Task: estimate the r2SCAN+U result for Sr₂CoSbO₆ (I4/mmm).
Answer: Vzz(Sr) -1.14 ×10²¹ V/m², η of the EFG at Sr 0.00, Sr quadrupolar coupling magnitude 8.41 MHz, highest pure quadrupole resonance frequency of strontium 1.40 MHz, Vzz(Co) 14.2 ×10²¹ V/m² and η of the EFG at Co 0.00

Task: estimate the r2SCAN+rVV10 result for La₂AuSe (Cmcm).
Answer: Vzz(Se) 1.33 ×10²¹ V/m² and η of the EFG at Se 0.21

Q: What does DFT (r2SCAN) give for BaNi₅ (P6/mmm)?
A: The Vzz(Ba) is 7.34 ×10²¹ V/m², the η of the EFG at Ba is 0.00, the Ba quadrupolar coupling magnitude is 41.9 MHz and the highest pure quadrupole resonance frequency of barium is 20.9 MHz.

Task: estimate the r2SCAN+rVV10 result for Y₅GeTe₅ (C2/m).
Answer: Vzz(Ge) 4.29 ×10²¹ V/m², η of the EFG at Ge 0.14, Ge quadrupolar coupling magnitude 20.3 MHz and highest pure quadrupole resonance frequency of germanium 3.39 MHz

Task: estimate the DFT (r2SCAN) result for LiZrPt (Cmcm).
Answer: Vzz(Li) 0.21 ×10²¹ V/m², η of the EFG at Li 0.87, Li quadrupolar coupling magnitude 0.207 MHz, highest pure quadrupole resonance frequency of lithium 0.116 MHz, Vzz(Zr) 4.32 ×10²¹ V/m² and η of the EFG at Zr 0.78

Task: estimate the r2SCAN+U result for BaNd₂CoO₅ (Immm).
Answer: Vzz(Ba) -8.25 ×10²¹ V/m², η of the EFG at Ba 0.83, Ba quadrupolar coupling magnitude 47.1 MHz, highest pure quadrupole resonance frequency of barium 26.1 MHz, Vzz(Co) 11.8 ×10²¹ V/m² and η of the EFG at Co 0.34

Task: estimate the DFT (r2SCAN) result for RaAuO₂ (C2/m).
Answer: Vzz(Ra) 43.1 ×10²¹ V/m² and η of the EFG at Ra 0.98

Q: What does DFT (r2SCAN) give for BaAg₂Zn₅ (Immm)?
A: The Vzz(Ba) is -6.83 ×10²¹ V/m², the η of the EFG at Ba is 0.71, the Ba quadrupolar coupling magnitude is 39.0 MHz, the highest pure quadrupole resonance frequency of barium is 21.0 MHz, the Vzz(Ag) is -2.14 ×10²¹ V/m² and the η of the EFG at Ag is 0.01.

Task: estimate the DFT (r2SCAN) result for LaYMg₂Ag₄ (R3̄m).
Answer: Vzz(La) -3.51 ×10²¹ V/m², η of the EFG at La 0.00, La quadrupolar coupling magnitude 17.5 MHz, highest pure quadrupole resonance frequency of lanthanum 3.74 MHz, Vzz(Y) -1.98 ×10²¹ V/m² and η of the EFG at Y 0.00

Q: What does DFT (r2SCAN) give for Sr₂MgRh₄Sn₃ (P4̄m2)?
A: The Vzz(Sr) is 1.37 ×10²¹ V/m², the η of the EFG at Sr is 0.70, the Sr quadrupolar coupling magnitude is 10.1 MHz, the highest pure quadrupole resonance frequency of strontium is 1.62 MHz, the Vzz(Mg) is 0.67 ×10²¹ V/m² and the η of the EFG at Mg is 0.00.

Task: estimate the r2SCAN+rVV10 result for K₃Tl₃CaBr₈ (R3̄m).
Answer: Vzz(Ca) 0.031 ×10²¹ V/m², η of the EFG at Ca 0.00, Ca quadrupolar coupling magnitude 0.031 MHz and highest pure quadrupole resonance frequency of calcium 0.007 MHz

Task: estimate the DFT (r2SCAN) result for Sc5Ga2As2 (Cmce).
Answer: Vzz(Ga) 4.87 ×10²¹ V/m², η of the EFG at Ga 0.11, Ga quadrupolar coupling magnitude 20.1 MHz, highest pure quadrupole resonance frequency of gallium 10.1 MHz, Vzz(As) 1.34 ×10²¹ V/m² and η of the EFG at As 0.42

Q: What does DFT (r2SCAN) give for Ba8Cu2Ag (C2/m)?
A: The Vzz(Cu) is -2.25 ×10²¹ V/m², the η of the EFG at Cu is 0.67, the Cu quadrupolar coupling magnitude is 12.0 MHz, the highest pure quadrupole resonance frequency of copper is 6.41 MHz, the Vzz(Ag) is -5.99 ×10²¹ V/m² and the η of the EFG at Ag is 0.80.

Q: What does DFT (r2SCAN) give for Ac₃O₄I (P4/mmm)?
A: The Vzz(O) is -0.87 ×10²¹ V/m², the η of the EFG at O is 0.10, the O quadrupolar coupling magnitude is 0.538 MHz, the highest pure quadrupole resonance frequency of oxygen is 0.161 MHz, the Vzz(I) is -2.57 ×10²¹ V/m² and the η of the EFG at I is 0.00.

Q: What does DFT (r2SCAN) give for KCuNpS3 (Cmcm)?
A: The Vzz(K) is -0.54 ×10²¹ V/m², the η of the EFG at K is 0.03, the K quadrupolar coupling magnitude is 0.790 MHz, the highest pure quadrupole resonance frequency of potassium is 0.395 MHz, the Vzz(Cu) is 0.74 ×10²¹ V/m² and the η of the EFG at Cu is 0.28.

Task: estimate the DFT (r2SCAN) result for AlCrS₃ (Pnma).
Answer: Vzz(Al) 0.52 ×10²¹ V/m², η of the EFG at Al 0.66, Al quadrupolar coupling magnitude 1.83 MHz, highest pure quadrupole resonance frequency of aluminum 0.511 MHz, Vzz(Cr) 0.85 ×10²¹ V/m² and η of the EFG at Cr 0.70

Task: estimate the DFT (r2SCAN) result for LaV₃O₉ (C222₁).
Answer: Vzz(La) 10.0 ×10²¹ V/m², η of the EFG at La 0.17, La quadrupolar coupling magnitude 49.9 MHz and highest pure quadrupole resonance frequency of lanthanum 10.7 MHz

Task: estimate the DFT (r2SCAN) result for Zn2Al5 (C2/c).
Answer: Vzz(Zn) -1.39 ×10²¹ V/m², η of the EFG at Zn 0.70, Zn quadrupolar coupling magnitude 4.09 MHz and highest pure quadrupole resonance frequency of zinc 1.14 MHz

Task: estimate the r2SCAN+rVV10 result for Li₂PbTcCl₈ (P1̄).
Answer: Vzz(Tc) 6.88 ×10²¹ V/m², η of the EFG at Tc 0.53, Tc quadrupolar coupling magnitude 21.5 MHz and highest pure quadrupole resonance frequency of technetium 3.50 MHz

Task: estimate the r2SCAN+U+rVV10 result for Bi₂FeF₈ (C2/m).
Answer: Vzz(Bi) -16.4 ×10²¹ V/m², η of the EFG at Bi 0.32, Bi quadrupolar coupling magnitude 167 MHz, highest pure quadrupole resonance frequency of bismuth 27.6 MHz, Vzz(Fe) 20.0 ×10²¹ V/m² and η of the EFG at Fe 0.36

Q: What does r2SCAN+rVV10 give for FrBiTe₂ (R3̄m)?
A: The Vzz(Te) is -6.08 ×10²¹ V/m² and the η of the EFG at Te is 0.00.

Task: estimate the r2SCAN+rVV10 result for C₁₂H₂₀N₆O₂ (P1̄).
Answer: Vzz(O) 12.1 ×10²¹ V/m², η of the EFG at O 0.81, O quadrupolar coupling magnitude 7.49 MHz and highest pure quadrupole resonance frequency of oxygen 2.04 MHz

Task: estimate the r2SCAN+rVV10 result for FrTlH (R3̄m).
Answer: Vzz(Fr) 4.26 ×10²¹ V/m², η of the EFG at Fr 0.00, Vzz(Tl) 1.49 ×10²¹ V/m², η of the EFG at Tl 0.00, Vzz(H) 0.34 ×10²¹ V/m² and η of the EFG at H 0.00

Q: What does DFT (r2SCAN) give for Sc2PdAl6 (P-3m1)?
A: The Vzz(Sc) is 2.51 ×10²¹ V/m², the η of the EFG at Sc is 0.00, the Sc quadrupolar coupling magnitude is 13.3 MHz, the highest pure quadrupole resonance frequency of scandium is 2.86 MHz, the Vzz(Pd) is 1.33 ×10²¹ V/m² and the η of the EFG at Pd is 0.00.